Calculated properties

PET-OMAD-S+D3(BJ) (machine-learned potential) gives hexagonal Ag3AsCa3Sb2 [P-62m, no. 189] a VRH shear modulus G of 38.17 GPa, a VRH-averaged elastic modulus E of 96.21 GPa, an elastic constant C11 of 113.2 GPa, an elastic constant C12 of 43.23 GPa, an elastic constant C13 of 45.65 GPa and an elastic constant C33 of 106.6 GPa.

DFT (r2SCAN) predicts that the (11-20) surface of Zr2CSn MAX phase [P63/mmc] (5.0 Å film) (remark: doubtful: it includes the strain energy of another functional's geometry) has a surface energy γ of 2.0 J/m².